Calculations on CuNi2Pt in I4/mmm with DFT-r2SCAN yield an absorption of a small sphere in water (400 to 700 nm) of 15 μm²/μm³ and an absorption of a small sphere in water (700 to 1350 nm) of 3.1 μm²/μm³.
Calculations on BiInF6 in R-3 with DFT-HSE06 yield a calculated least direct gap of 6.14 eV, a calculated band gap with spin-orbit coupling of 5.26 eV and a calculated least direct gap with spin-orbit coupling of 5.68 eV.
With r²SCAN+U, we obtain for FeIn2O4 in I41/amd a mean Bader charge (Fe) of 1.45 e, a mean Bader charge (In) of 1.92 e and a mean Bader charge (O) of -1.32 e.
Calculations on BiAuF8 in P21/m with r²SCAN+rVV10 shifted to the HSE06 gap yield a refractive index at 589 nm (along b) of 2.00, a refractive index at 589 nm (at 24° from a) of 2.02 and a refractive index at 589 nm (at 39° from c) of 2.30.
Calculations on O5Sc2Sr2 in C2/m with DFT-HSE06 yield a calculated band gap of 5.3 eV.
Calculations on CoRuScZr in P4mm with DFT-r2SCAN yield an interband ε2 (0.5 eV) of 22, an interband ε2 (0.75 eV) of 26, an interband ε2 (1 eV) of 24, an interband ε2 (1.25 eV) of 25, an interband ε2 (1.5 eV) of 24 and an interband ε2 (2 eV) of 18.
Calculations on CdCl6MnTl2 in R-3 with r²SCAN+U+rVV10 shifted to the HSE06 gap yield a refractive index at 589 nm (across c) of 2.03 and a refractive index at 589 nm (along c) of 2.00.
With r²SCAN+rVV10, we obtain for CeKS4U in Imma an energy of formation of -1.9 eV per atom.
Calculations on CdNpO6Rb2 in Fm-3m with DFT-r2SCAN yield a highest NQR line (O) of 1.31 MHz.
Calculations on C14H12CdN8S2 in C2/c with r²SCAN+rVV10 shifted to the HSE06 gap yield an onset of direct absorption at 1 per μm of 4.69 eV, a calculated onset above band gap of 0.06 eV, an onset of direct absorption at 10 per μm of 5.37 eV, a direct absorption at 589 nm of 0.00 per μm and an efficiency of an ideal solar cell 0.5 μm thick by direct absorption of 0.0 %.
Calculations on I6LaPu2 in C2/m with r²SCAN+rVV10 yield an electrons per atom (filled shells, La 5d) of 2.0, an electrons per atom (filled shells, La 4f) of 0.2, a band centre from the Fermi level (filled shells, La 4f) of -3.00 eV, an electrons per atom (filled shells, Pu 6d) of 2.0, an electrons per atom (filled shells, Pu 5f) of 5.6 and a band centre from the Fermi level (filled shells, Pu 5f) of -0.95 eV.
Calculations on BaMg2Al in Cmcm with DFT-r2SCAN yield a quadrupole coupling size (Mg) of 5.21 MHz, a highest NQR line (Mg) of 1.56 MHz, a field gradient Vzz (Al) of -0.56 ×10²¹ V/m², a field gradient's asymmetry (Al) of 0.70, a quadrupole coupling size (Al) of 1.99 MHz and a highest NQR line (Al) of 0.553 MHz.
With GW (G0W0 from r²SCAN), we obtain for MgO8Zn7 in Cm a quasiparticle weight at valence top of 0.76 and a quasiparticle weight at conduction bottom of 0.82.
With r²SCAN+U, we obtain for BaCr2Nb2O11 in C2 a mean spins with what they induce (Cr) of 1 μB.
With r²SCAN with spin–orbit coupling, we obtain for AgCr2O6 in P-1 an orbital moments (spins along [0.10 1 −0.16], Ag) of 0.007 μB and an orbital moments (spins along [1 −0.22 0.08], Ag) of 0.005 μB.
Calculations on LaPd4Rh in Cmmm with DFT-r2SCAN yield an absorption of a small sphere in water (400 to 700 nm) of 15 μm²/μm³ and an absorption of a small sphere in water (700 to 1350 nm) of 4.6 μm²/μm³.
Calculations on tetragonal lithium manganese(III) oxide with r²SCAN+U yield an electrons per atom (filled shells, Mn 3d) of 5.0, a band centre from the valence band top (filled shells, Mn 3d) of -3.68 eV, an electrons per atom (filled shells, O 2p) of 5.2 and a band centre from the valence band top (filled shells, O 2p) of -3.46 eV.
With DFT-r2SCAN, we obtain for Cu3GaPt4 in P4/mmm a reflectance (450 nm) of 52 %, a reflectance (550 nm) of 59 %, a reflectance (633 nm) of 64 % and a reflectance (650 nm) of 64 %.
Calculations on V3CrRh in C2/m with DFT-r2SCAN yield a resistivity times mean free path along worst axis of 15.3 ×10⁻¹⁶ Ω m² and a spin polarisation of current of -10 %.
With r²SCAN+U, we obtain for EuH2I2O2Sr in Cm a mean spins with what they induce (Eu) of 6.98 μB.
Calculations on Al2C2MnMo3 in P3m1 with DFT-r2SCAN (remark: metallic, and in good metals electrons carry most of the heat) yield a bulk over shear modulus of 1.55, a longitudinal sound speed of 7.00 km/s, a transverse sound speed of 4.12 km/s, a mean sound speed of 4.56 km/s, a Debye temperature of 582 K and a minimum lattice thermal conductivity of 1.6 W/(m K).
Calculations on triiron aluminide (Fe3Al) in Fm-3m with DFT-r2SCAN yield an absorption of a small sphere in water (400 to 700 nm) of 17 μm²/μm³ and an absorption of a small sphere in water (700 to 1350 nm) of 6.6 μm²/μm³.
Calculations on Cs6F16Ni5 in Cmce with DFT-HSE06 yield a calculated band gap of 6.2 eV.
Calculations on Zn3Fe4Mo6O24 in P-1 with r²SCAN+U yield an elastic constant (C11) of 145 GPa, an elastic constant (C12) of 61.7 GPa, an elastic constant (C13) of 54.0 GPa, an elastic constant (C22) of 96.9 GPa, an elastic constant (C23) of 25.2 GPa and an elastic constant (C33) of 66.7 GPa.